Calculated properties

Q: What does transition-state theory on rev-vdW-DF2//r2SCAN+rVV10 give for the reaction O-[C3H9Si]* + Hf(NEtMe)4 → O-Hf(NEtMe)3* + [C3H9Si]NEtMe (Hf(NEtMe)4 = tetrakis(ethylmethylamido)hafnium) at a full inhibitor layer of (dimethylamino)trimethylsilane (bound by SiMe3(NMe2) + H* → SiC3H9* + C2H7N; 2.8 per nm²) on amorphous SiO2 with 4.1 OH per 100 Å² of surface (1.45 nm² cell, gas at 10 Pa) (remark: not checked against measurements; a higher saddle may lie on the way; from a constrained structure, not a true saddle; one patch of a glass that a learned potential made; the slab has a lower form; with estimated vibrations)?
A: The decadic logarithm of the rate coefficient in s⁻¹ for reaction out of the adsorbed state at 250 °C is -18.0.

Q: What does transition-state theory on rev-vdW-DF2//r2SCAN+rVV10 give for the reaction Mo(CO)6 → MoC6O6* (in which the surface's Si-N bond parts) on amorphous Si3N4 with 4.3 F and 4.3 NH per nm² (1.16 nm² cell, gas at 10 Pa) (remark: this method missed its lab check on sticking probabilities; its edge-sharing tetrahedra may be unusually reactive; one patch of a glass that a learned potential made; the slab has a lower form; with estimated vibrations)?
A: The decadic logarithm of the rate coefficient in s⁻¹ for reaction out of the adsorbed state at 250 °C is -5.7.

Q: What does transition-state theory on optB88-vdW//r2SCAN+rVV10 give for the reaction Hf(NEtMe)4 → HfC12H32N4(H)* (in which the surface's O-H bond parts, with what it took from the surface in brackets; Hf(NEtMe)4 = tetrakis(ethylmethylamido)hafnium) at a full inhibitor layer of butanethiol (bound by BuSH + OH* → C4H9S* + H2O; 3.3 per nm²), less one molecule per cell, on amorphous HfO2 with 6.7 OH per 100 Å² of surface (1.19 nm² cell, gas at 10 Pa) (remark: not checked against measurements; from a constrained structure, not a true saddle; one patch of a glass that a learned potential made; with estimated vibrations)?
A: The decadic logarithm of the rate coefficient in s⁻¹ for reaction out of the adsorbed state at 250 °C is 7.8.

Task: estimate the transition-state theory on HSE06-D3(BJ)//r2SCAN+rVV10 result for the reaction SiMe3(NMe2) → SiMe3* + NMe2* (SiMe3(NMe2) = (dimethylamino)trimethylsilane) on amorphous Al2O3 with 7.2 OH per 100 Å² of surface (1.11 nm² cell, gas at 10 Pa) (remark: r2SCAN+rVV10 missed its lab check on sticking probabilities; one patch of a glass that a learned potential made; the slab has a lower form; with estimated vibrations).
Answer: decadic logarithm of the rate coefficient in s⁻¹ for reaction out of the adsorbed state at 250 °C -0.4